First-principles data

crystal, space group, system, functional, highest spin magnetic moment among all atomic sites [μ_B], experimental value
gadolinium orthoaluminate (GdAlO3), "R-3c, No. 167", -, r²SCAN+rVV10, 6.758, "GdAlO3 (Pnma): ordered moment = 6.1 μB (for Gd, below 0.83 of the Néel temperature, neutron diffraction)"
LiCuBr2, "Pmn21, No. 31", "Cd_Cu defect, doped with 25% cadmium", r²SCAN, 0.217, -
ordered In0.2Ga0.8P, "Cm, No. 8", "neutral V_Ga defect (site 3 of 4), supercell of 30 atoms", PBE, 0.109, -
CdMnBr4, -, sheet, PBE+U, 4.579, -